First-principles data

Crystal  Symmetry  measured  Functional  Remark  Formation enthalpy [eV atom⁻¹]
B1 yttrium(III) nitride  -  formation enthalpy -1.55 eV/atom (fcc, 298 K)  PET-OMAD-S (machine-learned potential)  -  -1.88
SnSi4C5  I-4  -  DFT (PBE)  -  0.03
InAlAsBi  Pmm2, no. 25  -  DFT (PBEsol)  -  -0.06
HfTiNbN3  P3m1  -  DFT-LDA  -  -1.94
B3N2As  P-6m2  -  PET-OMat-S (machine-learned potential)  doubtful: it includes the strain energy of another functional's geometry  -0.18
CoAgInSb  Pmn2<sub>1</sub>, no. 31  -  DFT (PBE)  -  0.11
Na<sub>8</sub>GaNbO<sub>8</sub>  C2/m, no. 12  -  SevenNet-l3i5 (machine-learned potential)  -  -1.55
Ga<sub>2</sub>ScInN<sub>4</sub>  P2/m, no. 10  -  DFT-LDA  -  -0.73